DFT results

Crystal  System  Functional  Remark  d_NN of La [angstrom]
extra lanthanum atom in a bond-switched, ordinary-density glassy SiO2 model  charge +1 e, most stable site in each amorphous cell, cell-averaged  r2SCAN  this method missed its lab check; the glass is a bond-switching model  2.12